GGA-PBE run on Mo6SbS8 (R-3), neutral O interstitial, 30-atom cell, from the pure elements (remark: doubtful: it includes the strain energy of another functional's geometry) finished: defect formation energy = 0.0 eV
r²SCAN+rVV10 run on MgZn2O3 (P21), neutral Zn-on-Mg antisite, 24-atom cell, from the pure elements (remark: doubtful: it includes the strain energy of another functional's geometry) finished: defect formation energy = 2.5 eV
r²SCAN run on Ti₃Co₃Ge₂Si (P3, trigonal), neutral titanium vacancy (VTi), 27-atom supercell, elemental reference states (remark: doubtful: it includes the strain energy of another functional's geometry) finished: defect formation energy = 2.7 eV
GGA-PBE run on lanthanum yttrium aluminum oxide LaYAl₂O₆ (R32, rhombohedral), neutral lanthanum on the yttrium site (LaY), 40-atom supercell, elemental reference states finished: defect formation energy = -0.1 eV